DFT results

We ran r2SCAN on TaNb6Al (R-3m, No. 166) and found that its volume is 17.8 Å³/atom.

We ran r2SCAN+rVV10 on Cs2BeSnTe4 (Fddd, No. 70) and found that its volume is 40.6 Å³/atom.

When ordered NbSe0.25S0.75 (P-6m2, No. 187) is calculated with r2SCAN, the bulk modulus is 180 GPa.

When Sb4O4BrF3 (P21/m, No. 11) is calculated with Meep, on r2SCAN+rVV10 with the gap of HSE06, the wire-grid extinction ratio at 193 nm is 45.8 dB and the wire-grid transmittance at 193 nm is 27 %.